Computed values

Experimentally, Nb2O5 (phase not stated) has a density of 4.55 g/cm³. PBEsol predicts that Nb2O5 (diniobium pentoxide) (space group Pmm2, orthorhombic) has a calculated density of 5.118 g/cm^3, an average distance from each atom to its closest neighbor of 1.917 Å, an a of 3.809 Å, a lattice constant b of 7.319 Å, a c lattice constant of 6.188 Å and an average distance from the Nb site to the atoms in its nearest-neighbour shell of 1.995 Å. PBEsol gives ordered Ba0.5Sr0.5ZrO3 (space group R3m, rhombohedral) a calculated density of 5.811 g/cm^3, an average distance from each atom to its closest neighbor of 2.202 Å, an a of 5.873 Å, a c lattice constant of 14.45 Å and a ⟨d_NN⟩ (Zr site, 6-fold coordination) of 2.081 Å.